According to r²SCAN+rVV10, rhombohedral AcPaC$_2$ (10$\bar{1}$4) in R$\bar{3}$m has a surface energy γ of 0.87 J/m².
According to r²SCAN, trigonal TaW$_2$ (11$\bar{2}$0) in P$\bar{3}$m1 has a surface energy γ of 3.26 J/m².
According to r²SCAN, the (11-20) surface of Zr6Ni7Sn6 in P3m1 (no spin) has a surface energy γ of 1.91 J/m².
At the r²SCAN level, the (101) surface of Na3Ta7N12 in C2/m shows a surface energy γ of 0.98 J/m².
According to r²SCAN, the (101) surface of WGe2 in I4/mmm has a surface energy γ of 1.52 J/m².
At the r²SCAN level, cubic AcSCl (211) in F$\bar{4}$3m shows a surface energy γ of 0.61 J/m².
At the r²SCAN+rVV10 level, the (0001) surface of Zr3Pb2C2 in R-3m shows a surface energy γ of 0.47 J/m².
At the r²SCAN+rVV10 level, tetragonal Li$_5$Ga$_2$SbSe$_8$ (101) in P$\bar{4}$2m shows a surface energy γ of 0.68 J/m².
According to r²SCAN, trigonal B$_2$AsP (11$\bar{2}$0) in P3m1 has a surface energy γ of 1.43 J/m².
According to r²SCAN+rVV10, tetragonal Cd$_{29}$In$_2$Se$_{24}$S$_8$ (100) in P$\bar{4}$2m has a surface energy γ of 0.65 J/m².
According to r²SCAN, tetragonal Mo$_2$Ga$_3$ (210) in P4/mbm (remark: perhaps lowered by a distortion) has a surface energy γ of 1.05 J/m².
According to r²SCAN, hexagonal LaNi$_2$Ir$_3$ (21$\bar{3}$2) in P6/mmm (NM calculation) has a surface energy γ of 2.22 J/m².
At the DFT-LDA level, the (113) surface of Ti2Ni4Pd5Al in P4/mmm (no spin) shows a surface energy γ of 2.27 J/m².
At the r²SCAN level, the (112) surface of ScTiCo2Si2 in Pmn21 shows a surface energy γ of 2.13 J/m².
According to r²SCAN, trigonal NaTh$_2$S$_3$ (0001) in P$\bar{3}$m1 (another termination) has a surface energy γ of 0.59 J/m².
At the r²SCAN level, monoclinic Zr$_3$O$_3$N$_2$ (111) in C2/c shows a surface energy γ of 1.09 J/m².